First-principles data

With r2SCAN+rVV10, we obtain for BaSrZn3 (space group Cmcm) an elastic tensor component C11 of 29.5 GPa, an elastic tensor component C12 of 14.6 GPa, an elastic tensor component C13 of 19.0 GPa, an elastic tensor component C22 of 21.6 GPa, an elastic tensor component C23 of 17.1 GPa and an elastic tensor component C33 of 54.4 GPa.